Calculations on a Li-on-Zr substitution in polar orthorhombic ZrO2 with r²SCAN yield a lithium displacement from the lattice site in the +2 charge state of 0.56 Å and a lithium displacement from the lattice site in the +1 charge state of 0.36 Å.